First-principles data

r2SCAN with HSE06 band edges predicts that a praseodymium atom occupying a magnesium lattice site in Mg2NbN3 (C2/c) (remark: further charges may be stable) has a non-4f unpaired-electron count for net charge +1 of 0.00 and a non-4f unpaired-electron count for net charge 0 of 1.